Calculated properties

lanthanum lutetium oxide (space group P6̄m2, hexagonal) / r²SCAN / ω_max(Γ) of the simulation cell 632.7 cm⁻¹
indium oxide (space group C2/m, monoclinic) / r²SCAN / ω_max(Γ) of the simulation cell 643.6 cm⁻¹
GaK₂Cl₅ (space group I4mm, tetragonal) / BLYP / ω_max(Γ) of the simulation cell 330.0 cm⁻¹
Au₂PtNi (space group P2/m, monoclinic) / EAM (force field) / ω_max(Γ) of the simulation cell 186.2 cm⁻¹ / PtAu–NiAu mixing energy (R3̄m endmembers as reference) -15.14 meV/atom
NbAlMgSrO₆ (space group F4̄3m, cubic) / SevenNet-0 (machine-learned potential) / ω_max(Γ) of the simulation cell 887.0 cm⁻¹
Ga8Sb7P (space group F-43m) / r²SCAN / ω_max(Γ) of the simulation cell 292.9 cm⁻¹ / GaP–GaSb mixing energy (F4̄3m endmembers as reference) 33.83 meV/atom
InAl₃N₂PAs (space group Cm, monoclinic) / PET-OMat-S (machine-learned potential) / ω_max(Γ) of the simulation cell 623.6 cm⁻¹ / In₄N₂PAs–Al₄N₂PAs mixing energy (Cm endmembers as reference) 81.28 meV/atom
Hg₃CdS₃Te (space group Pmn2₁, orthorhombic) / r²SCAN / ω_max(Γ) of the simulation cell 272.1 cm⁻¹ / Hg₄S₃Te–Cd₄S₃Te mixing energy (Pmn21 endmembers as reference) 2.938 meV/atom
potassium lutetium sulfide (space group P3̄m1, trigonal) / HSE / ω_max(Γ) of the simulation cell 283.1 cm⁻¹
AcNaSbH (space group P6̄m2, hexagonal) / r²SCAN / ω_max(Γ) of the simulation cell 851.3 cm⁻¹
pyrite-type germanium dioxide / PET-OMat-S (machine-learned potential) / ω_max(Γ) of the simulation cell 657.7 cm⁻¹
zinc-blende GeC (space group F-43m) / r²SCAN / ω_max(Γ) of the simulation cell 760.4 cm⁻¹
rhombohedral double perovskite BiBa₂SbO₆ / GGA-PBEsol / ω_max(Γ) of the simulation cell 656.1 cm⁻¹
2H-silver gallium oxide (space group P6₃/mmc, hexagonal) / r²SCAN / ω_max(Γ) of the simulation cell 696.9 cm⁻¹
zinc-blende HgSe (space group F-43m) / GGA-PBEsol / ω_max(Γ) of the simulation cell 166.2 cm⁻¹
RuCuNiPt (space group Pmmm, orthorhombic) / PET-OMat-S (machine-learned potential) / ω_max(Γ) of the simulation cell 262.5 cm⁻¹
Be₂RaAs₂ (space group I4/mmm, tetragonal) / r²SCAN / ω_max(Γ) of the simulation cell 512.9 cm⁻¹
InZr₂Mg (space group Fmmm, orthorhombic) / MACE-MPA-0 (machine-learned potential) / ω_max(Γ) of the simulation cell 246.3 cm⁻¹
AlInSe4 (space group C2/m) / rVV10 / ω_max(Γ) of the simulation cell 308.3 cm⁻¹
L12 scandium trialuminide / GGA-PBEsol / ω_max(Γ) of the simulation cell 345.3 cm⁻¹ / VRH Poisson's ratio 0.178 / aggregate compressional wave velocity VP 7.890 km s⁻¹ / transverse sound velocity vt of the polycrystalline aggregate 4.939 km s⁻¹ / Debye temperature from elastic constants 631.0 K; vs lab value: Poisson's ratio 0.22 (L1_2, 298 K)
GaAl3P2As2 (space group Cmm2) / GGA-PBEsol / ω_max(Γ) of the simulation cell 417.8 cm⁻¹
AlTeAt (space group P1̄, triclinic) / PET-MAD-S 1.6+D3(BJ) (machine-learned potential) / ω_max(Γ) of the simulation cell 379.6 cm⁻¹
GaAl₃N₄ (space group P4̄3m, cubic) / GGA-PBEsol / ω_max(Γ) of the simulation cell 702.6 cm⁻¹ / AlN–GaN mixing energy (F4̄3m endmembers as reference) 0.700 meV/atom
InScN₂ (space group P4̄m2, tetragonal) / SevenNet-0 (machine-learned potential) / ω_max(Γ) of the simulation cell 601.6 cm⁻¹ / InN–ScN mixing energy (F4̄3m endmembers as reference) -8.208 meV/atom